DFT results

| formula | space group | case | theory | remark | result |
|---|---|---|---|---|---|
| Al0.75Sc0.25N (wurtzite), Ga content 16.7% of cation sites | - | zero stress, one Al28Sc12Ga8N48 special quasirandom structure (SQS), single-domain | HSE06 hybrid DFT | the same calculation in r2SCAN+rVV10 missed its lab check | piezoelectric strain coefficient d33 12.4 pm/V; piezoelectric strain coefficient d31 -4.7 pm/V; piezoelectric strain coefficient d15 -2.7 pm/V; d33,f (clamped film, along c) 7.81 pm/V |
| gas-phase dissociation HfF4(thf) → HfF3(thf) + F | - | thf: tetrahydrofuran | ωB97M-V//ωB97X-D3(BJ) | not checked against measurements | bond dissociation energy at 0 K 7.04 eV |
| α-quartz SiO2 | P3221, trigonal | nearest-neighbor Ge_Si–Ge_Si pair, charge -1, spin 1/2, about C1 symmetry, nucleus: O with 2 Ge at 1.72 to 1.92 Å, 1.92 Å from the atom with the most spin | PBEsol on HSE06 geometries | this charge is never the stable one | Fermi contact hyperfine coupling a_iso of ¹⁷O -125 MHz; A_dip(¹⁷O) (A∥ = A_iso + 2A_dip) -40.1 MHz; Voronoi atomic spin population ρ 0.248 electrons |
| gaseous La(NEtMe)3 | - | - | PBE0-D3(BJ) | - | r_min(La–N), centre to ligand 2.275 Å; longest center-to-ligand La-N distance 2.285 Å; IAO charge on the central La 1.05 e; central-atom La charge from Bader charge analysis 1.98 e |
| clean Ru(0001) | - | reaction Hf(MeCp)2Me(OMe) → C14H19HfO* + H* (by C-H scission; Hf(MeCp)2Me(OMe) = methoxo(methyl)bis(methylcyclopentadienyl)hafnium) at a full inhibitor layer of acetylacetone (enol) (bound by Hacac → C5H7O2* + ½ H2; 2.5 per nm²), at a gas pressure of 10 Pa, in a 1.57 nm² simulation cell | transition-state theory on optB88-vdW//r²SCAN+rVV10 | not checked against measurements; with estimated vibrations | log10(k/s⁻¹) from the adsorbed state at 250 °C -6.1 |
| elementary step Mo(NH)Cl* → Mo(HCl)N* on β-Mo2N(001) with Mo/N termination | - | - | r²SCAN+rVV10//rev-vdW-DF2 | the same calculation in rev-vdW-DF2 missed its lab check; a lower path, on which other bonds change too, may exist; a much lower path may exist | transition-state energy relative to the adsorbed reactant 3.38 eV |
| reaction 2 MoOCl4(g) + 7/6 Si3H8(g) → MoSi2(s) + MoO2Cl2(g) + 3/2 SiCl4(g) + 14/3 H2(g) | - | - | ωB97M-V with measured sublimation enthalpies and rev-vdW-DF2's formation energy of the solid | this method missed its lab check | heat of reaction at 298 K (ΔH) -8.24 eV |
| gas-phase ion-pair formation e⁻ + ZrCpH2 → ZrH2⁺ + Cp⁻ + e⁻ | - | - | ωB97M-V//ωB97X-D3(BJ) | not checked against measurements | thermochemical threshold Eth(0 K) 9.80 eV |
| reaction 3 MoH2Cp2(g) + 1/2 Si2H6(g) → Mo3Si(s) + 6 CpH(g) + 3/2 H2(g) | - | - | optB88-vdW//rev-vdW-DF2 | this method missed its lab check, putting depositions too far uphill | E_elec(products) − E_elec(reactants) -0.76 eV; ΔrG at 200 °C, pi = 1 bar for every gas -3.63 eV; ΔrG at 300 °C, pi = 1 bar for every gas -4.26 eV; ΔrG at 400 °C, pi = 1 bar for every gas -4.87 eV |
| wurtzite ZnO | P63mc | In on Zn's site next to a vacancy of Zn, charge +1, spin 1, about Cs symmetry, nucleus: Zn with 4 O at 1.94 to 2.00 Å, 2.0 Å from the atom with the most spin, mean of 2 alike, the higher in isotropic coupling's size of 2 such | r²SCAN on HSE06 geometries | the isotropic part lacks core polarization | ⁶⁷Zn Fermi contact parameter a -10.7 MHz; axial hyperfine parameter b(⁶⁷Zn) (where A∥ = a + 2b) -1.24 MHz |
| neutral Be atom interacting with a neutral Sn atom in vacuum | - | lowest electronic state found, relative to the separated-atom limit | scalar-relativistic CCSD(T) | not checked against measurements | interatomic potential at 0.125 Å 9142.5 eV; interatomic potential at 0.15 Å 6664.2 eV; interatomic potential at 0.2 Å 3960.9 eV; interatomic potential at 0.25 Å 2517.6 eV; interatomic potential at 0.3 Å 1661.1 eV; interatomic potential at 0.35 Å 1139.0 eV |
| the reaction SiH3F* → SiH2F* + H* on Si-terminated IrSi(011) (axes b < a < c) | - | - | optB88-vdW//rev-vdW-DF2 | the same calculation in rev-vdW-DF2 missed its lab check; it probably has a faster way to split; DFT didn't follow the whole path; the saddle is mainly another motion than the bond's breaking; the top lies below the separated reactants or products | transition-state energy relative to the adsorbed reactant -0.01 eV; transition-state energy referenced to the vapour-phase reactant -0.31 eV |
| dissociation of adsorbed MoOBr into adsorbed MoBr and O on Mo(111) | - | - | rev-vdW-DF2 | - | Mo-O bond length in the transition state (breaking bond) 2.96 Å; ν_imag of the transition state (magnitude, slab frozen) 101 cm^-1; q_Bader(ads) at the TS -1.38 e; ZPE correction to Ea,fwd -0.02 eV |
| coherently strained W on Al(110) | - | - | RPBE | the same calculation in r2SCAN+rVV10 missed its lab check on wetting | differential formation energy per atom of monolayer 1, unstrained bulk metal reference (wetting if negative) 1.74 eV; energy cost per atom of growing monolayer 2 from strain-free bulk metal 0.14 eV; energy cost per atom of growing monolayer 3 from strain-free bulk metal 0.35 eV; excess surface energy of the monolayer-covered substrate over the bare substrate, bulk-metal reference 2.39 J m⁻²; first-layer binding energy per atom with respect to isolated gas-phase atoms (positive if bound) 5.91 eV; ΔE_bury per atom (first ML beneath one substrate layer) -1.58 eV |
| carbon atom occupying an interstitial hole at the Σ3 (111)[1-10] symmetric tilt CSL boundary in CsCl-structure RuAl | - | optimal segregation site, A = 0.62 nm² per solute atom | r2SCAN meta-GGA | - | smallest C-Ru spacing around the C solute 1.94 Å; smallest C-Al spacing around the C solute 2.01 Å; Bader charge of solute C -1.44 e; C solute Voronoi volume 8.6 Å3 |
| bare m-HfO2(001) surface | - | ordered monolayer of the alcohol C12H26O (R-OH → RO* + H*, R = dodecyl, H* on a surface anion) | r²SCAN+rVV10 on rev-vdW-DF2 geometries | this kind of calculation missed its lab check; at one density or more, includes a rearrangement of the surface | optimal packing density in terms of energy per molecule, comparing 2.53 and 3.79 3.79 molecules/nm² |
| TiO2 in the rutile structure with Al on 1 of the Ti sites and F on 1 of the O sites in 8 formula units | - | most stable candidate in the search, -2% biaxially strained (001) layer with Cm symmetry, rutile prototype axes with b ≥ a | DFT (PBEsol) | not checked against measurements; undoped rutile TiO2 comes out much too soft; includes local shifts around the defects | polar displacement parallel to a averaged over titanium sites 0.010 Å; average b-axis polar displacement of titanium atoms 0.010 Å; mean Ti polar displacement ⟨uc⟩ 0.054 Å; P_ion (formal charges) 9.3 μC cm⁻² |
| β-Si3N4(0001) with 6.0 OH and 6.0 NH per nm² | - | reaction O-H* + Hf(MeCp)2Me2 → O-Hf(MeCp)2Me* + CH4 (Hf(MeCp)2Me2 = dimethylbis(methylcyclopentadienyl)hafnium), 1.50 nm² cell | HSE06-D3(BJ)//r²SCAN+rVV10 | r2SCAN+rVV10 missed its lab check on barriers; the slab has a lower form | reaction barrier from the adsorbed state 0.54 eV; ETS − E(separated reactants) -0.32 eV |
| reaction CuCl* + Al* → AlCl* + Cu* on Al-terminated θ-CuAl2(001) | - | - | harmonic transition-state theory on rev-vdW-DF2 | this method missed its lab check on barriers; the saddle is only one stage's, and another may be higher; DFT didn't follow the whole path | 200 °C forward rate constant per site at unit coverages, log10(k/s⁻¹) 6.9; 300 °C forward rate constant per site at unit coverages, log10(k/s⁻¹) 7.9; 400 °C forward rate constant per site at unit coverages, log10(k/s⁻¹) 8.7 |
| amorphous InGaZnO4 (cooled at 270 K/ps) | - | Ga atom (bonded to 4 O; 3.37 Å from the defect) at interstitial H (charge -1; as a hydroxyl; nearest metals Zn at 2.3 Å, In at 2.5 Å, In at 2.6 Å, In at 2.7 Å and In at 2.9 Å) | HSE06 on r²SCAN geometries | such values missed their lab check; a learned potential made the glass; metals trap two of the electrons, and in HSE06 such forms are almost never as stable as charge +1 | ⁷¹Ga QCC (C_Q) 12.6 MHz |
| TaN(100) (cubic, clean, distorted) | - | surface N atom (bonded to 5 Ta; 0.6 Å below the surface's top heavy atom; one of 12 alike) | r²SCAN+rVV10 | the thin slab distorts; the surface is metastable, as it has a lower form | minimum N–Ta bond length 2.21 Å; N-Ta bond length (max) 2.31 Å |
| gas-phase dissociative electron attachment e⁻ + Mo(NtBu)Me → Mo(NtBu) + CH3⁻ | - | - | B2GP-PLYP-D3(BJ)//ωB97X-D3(BJ) | not checked against measurements; a ground state's spin is unsure; spin-contaminated | thermochemical threshold Eth(0 K) 2.88 eV |
| C | Fd-3m | vacancy of C next to a vacancy of C, charge +1, spin 1/2, about Cs symmetry, nucleus: C with 3 C at 1.49 to 1.51 Å, 2.64 Å from the atom with the most spin | PBEsol on HSE06 geometries | may be spin-contaminated | isotropic ¹³C hyperfine coupling constant -22.7 MHz; b(¹³C) (where A∥ = a + 2b) -8.77 MHz; Voronoi atomic spin population ρ -0.085 electrons |
| polar orthorhombic (Pca21) Hf0.5Zr0.5O2 with Ti on 6.25% of the cation sites | - | (001) thin film, in-plane biaxial strain -1%, one Hf15Zr15Ti2O64 quasirandom supercell, homogeneous ferroelectric switching with the path passing through the tetragonal polymorph | DFT (PBEsol) | the same calculation in r2SCAN+rVV10 missed its lab check; real films switch at far lower fields | Ec,int from the path's maximum slope, forward direction 13.4 MV/cm; homogeneous-switching coercive field from the path's steepest slope, backward 23.8 MV/cm |
| one W atom on free-standing pristine monolayer h-BN, at 6% biaxial tension | - | where it lands | r²SCAN+rVV10 | this method missed its lab check | distance of the atom from the monolayer mid-plane 2.47 Å |
| amorphous Ta36Si14N50 with one added K atom | - | seeded in the largest open-volume sites and relaxed, site-averaged | r2SCAN meta-GGA | a learned potential made the glass | K Bader charge at the local minimum 0.70 e; VB(K), relaxed site 14.1 Å3; m_K at the local minimum 0.0 μ_B; nearest-neighbor distance of K in the relaxed structure 2.45 Å |
| neutral Cl atom interacting with a neutral Cs atom in vacuum | - | lowest electronic state found, unrestricted calculation | scalar-relativistic r²SCAN | - | net unpaired electron count at an internuclear distance of 0.7 Å 2; net unpaired electron count at an internuclear distance of 0.8 Å 2; net unpaired electron count at an internuclear distance of 0.9 Å 2; net unpaired electron count at an internuclear distance of 1 Å 2; net unpaired electron count at an internuclear distance of 1.1 Å 2; net unpaired electron count at an internuclear distance of 1.2 Å 2 |
| Ga2O3 in the amorphous state | - | Ga atom (bonded to 4 O; 3.03 Å from the defect) at an O vacancy (charge +2; the missing O was bonded to 3 Ga; nearest metals Ga at 1.7 Å, Ga at 2.0 Å, Ga at 2.0 Å, Ga at 3.0 Å and Ga at 3.5 Å) | r2SCAN meta-GGA | such values missed their lab check; a learned potential made the glass; includes a lasting rearrangement of the glass | ⁷¹Ga QCC (C_Q) 20.3 MHz; ηQ 0.51 |
| C54 TiSi2 | - | point defect Ag_Ti | DFT (PBEsol) | not checked against measurements | hydrostatic strain-induced shift in formation energy at ΔV/V = -1.5% 51 meV; hydrostatic strain-induced shift in formation energy at ΔV/V = +1.5% -53 meV; ΔEf at -2% biaxial strain in the (001) plane 23 meV; ΔEf at +2% biaxial strain in the (001) plane -123 meV; formation energy relative to the unstrained crystal at -1% strain under [100] uniaxial stress -12 meV; formation energy relative to the unstrained crystal at +1% strain under [100] uniaxial stress 2 meV |
| amorphous In-Ga-Zn oxide (In:Ga:Zn = 2:1:1) | - | In atom (bonded to 6 O; 3.81 Å from the defect) at an O vacancy holding one H (charge -1; as H on metal; the missing O was bonded to 2 In and 2 Zn; nearest metals Zn at 1.5 Å, In at 2.1 Å, In at 2.2 Å, Zn at 2.4 Å and In at 3.4 Å) | HSE06 on r²SCAN geometries | such values missed their lab check, which had only other elements; a learned potential made the glass; it may ionize in a larger cell; metals trap two of the electrons, and in HSE06 such forms are almost never as stable as charge +1 | ¹¹⁵In NMR quadrupolar coupling parameter C_Q -98 MHz |
| 4H-SiC | P63mc | P on C's site next to Sc on Si's site, 4H polytype, charge +1, Cs but nearly C3v symmetry, atom: the defect's P, with 3 Si and 1 Sc as neighbours | r2SCAN meta-GGA | - | highest single-atom vibrational wavenumber with all other atoms frozen 460 cm^-1; Einstein wavenumber along the intermediate principal axis (all other atoms fixed) 451 cm^-1; lowest principal Einstein frequency of the atom with the rest of the lattice held fixed 435 cm^-1 |
| gas-phase addition of BCl3 to WOCl4 to form W(BCl2O)Cl5 | - | - | PW6B95-D3(BJ)//ωB97X-D3(BJ) | not checked against measurements | enthalpy of the singlet transition state for step 1 of 2 relative to the separated reactants at 298 K 44.1 kJ/mol |